DFT results

H-saturated Si(100)-2×1 (two H per dimer, one on each Si), reaction Si-H* + SiH2(NEt2)2 → Si-NEt2* + SiH3(NEt2) (ligand's swap with surface hydrogen), periodic cell with a 1.18 nm² cross section / transition-state theory on HSE06-D3(BJ)//r2SCAN+rVV10 (remark: not checked against measurements; a higher saddle may lie on the way; a lower path may exist; crowded by its periodic images) / log_10 k(100 °C) for barrier crossing by the adsorbed reactant (k in s⁻¹) -3.8 / log_10 k(200 °C) for barrier crossing by the adsorbed reactant (k in s⁻¹) -0.4 / log_10 k(300 °C) for barrier crossing by the adsorbed reactant (k in s⁻¹) 1.7 / log_10 k(400 °C) for barrier crossing by the adsorbed reactant (k in s⁻¹) 3.2